First-principles data

- monoclinic HfO2 (P21/c), C in an interstitial position, μ_tot(q = +2) = 0 μB, μ_tot(q = +1) = 1 μB: DD-r²SCAN (remark: the host also self-traps holes; such values missed their lab check) photoluminescence linewidth at 0 K for recombination of a valence-band hole with the defect in charge state +1 0.69 eV